Calculated properties

intermetallic CrCoPt2 (I4/mmm, #139), (100) surface, 3.7 Å film; PBEsol+SOC (remark: not the ground state); calculated band gap 0.00 eV